a-SiO2 with 4.1 F atoms/nm², etch step (*O)2SiF2 + H2O(g) → (*O)SiF2(OH) + *OH (H2O breaking the Si-O back bond), Si site with initial bond lengths Si-F 1.56, 1.58 Å and Si-O 1.60, 1.61 Å, breaking the 1.61 Å bond, 1.45 nm² cell
functional: HSE06-D3(BJ)//r2SCAN+rVV10
remark: one edge is a state of the slab's back; one patch of a glass that a learned potential made; one site of one small amorphous model; the surface is metastable, as it has a lower form
calculated thin-slab bandgap (before the etch step, surface states included): 7.63 eV
vacuum-referenced highest occupied eigenvalue of the slab prior to the step: -9.82 eV
E_LUMO − E_vac of the slab before reaction: -2.19 eV
calculated thin-slab band gap including surface states at the transition state: 7.61 eV
calculated band gap of the thin slab with adsorbed products, including surface states: 7.57 eV